## (101)-oriented alpha-cristobalite SiO2 with 4.9 Q3 Si-OH surface sites per nm², band of the O-H stretch of OH bonded to B (one mode per cell) at the reacting site after the step B-O-H* + Hf(NMe2)4 → B-O-Hf(NMe2)3* + HNMe2 (earlier: BCl3 binds at O-H and loses Cl as HCl, then H2O replaces the grafted group's Cl with OH, releasing HCl (twice)), cell area 1.6 nm²
rev-vdW-DF2 results
remark: not checked against measurements; the product may have lower forms
IR intensity per cell with the field normal to the surface: 14 km/mol